Simulation summary

When TaMo3S8 [Pmm2] is calculated with GFN1-xTB (tight binding) (remark: doubtful: it relaxed to a cell whose proportions differ from the given one's by over 8%), the softest optical mode frequency at q = 0 (negative if unstable) is 20.38 cm⁻¹.